Computed values

With PBEsol + non-self-consistent spin-orbit coupling on rescaled r2SCAN geometries, we obtain for a free-standing [111] nanowire (d = 0.77 nm) of Ag (Fm-3m, No. 225) (19 atoms per repeat) a DOS at EF of 0.328 states/(eV atom).
With LDA on PBEsol geometries, we obtain for randomly placed Al vacancies in TiAl (P4/mmm) (2.9 per 100 lattice sites, or 6% of the Al sites) a DOS at EF of 0.95 states/(eV atom).
With RPBE on rescaled r2SCAN geometries, we obtain for a freestanding 2.35-nm-thick (0001)-oriented thin film of Ru (P6_3/mmc, No. 194) (11 atomic layers) a DOS at EF of 0.948 states/(eV atom).
Calculations on a free-standing 1.31 nm diameter [111] nanowire of Au (Fm-3m) (55 atoms per repeat) with PBEsol on rescaled r2SCAN geometries yield a DOS at EF of 0.554 states/(eV atom).
Calculations on a free-standing [10-10] nanowire (d = 0.57 nm) of tantalum nitride (TaN) (P-6m2, No. 187) (12 atoms per repeat, as Ta6N6) with r²SCAN (remark: magnetic here, unlike the bulk, perhaps spuriously; not relaxed again in its lowest spin state; another spin state competes) yield a Fermi-level density of states D(EF) after broadening (EF lying in the energy gap) of 0.0375 states/(eV atom).
With r²SCAN, we obtain for a freestanding 1.23-nm-thick (111)-oriented thin film of cobalt silicide (CoSi2) (Fm-3m, No. 225) (12 atomic layers, both faces Si-terminated and cut 0.77 Å above the next Co layer, with 8.2 F atoms/nm² adsorbed in an ordered layer on the top face) a Fermi-level DOS normalized per conductor atom of 0.372 states/(eV atom).
With PBEsol, we obtain for a random distribution of H on the C sublattice of tungsten carbide (WC) (P-6m2, No. 187) (5.9 per 100 lattice sites, or 12% of the C sites) a DOS at EF of 0.27 states/(eV atom).
With PBEsol on rescaled r2SCAN geometries, we obtain for a freestanding 0.64-nm-thick (110)-oriented thin film of IrAl intermetallic (Pm-3m, No. 221) (3 atomic layers, with 7.9 H atoms/nm² adsorbed in an ordered layer on the top face) a Fermi-level DOS normalized per conductor atom of 0.546 states/(eV atom).
Calculations on structurally amorphous Hf2Si (melt-quenched) with r2SCAN on PBEsol geometries (remark: not fully relaxed; a learned potential made the glass) yield a density of states at the Fermi energy N(EF) of 0.66 states/(eV atom) and an energy above the I4/mcm crystal of 0.337 eV/atom.
With LDA on PBEsol geometries, we obtain for structurally amorphous Mo54Si36C10 (melt-quenched) (remark: a learned potential made the glass) a density of states at the Fermi energy N(EF) of 0.57 states/(eV atom).
With PBEsol, we obtain for carbon atoms inserted at random interstitial positions in CuAl2 intermetallic (I4/mcm, No. 140) (11.9 per 100 lattice sites) a DOS at EF of 0.25 states/(eV atom).
Calculations on oxygen atoms inserted at random interstitial positions in Rh (Fm-3m, No. 225) (2.9 per 100 lattice sites) with PBEsol yield a DOS at EF of 1.3 states/(eV atom).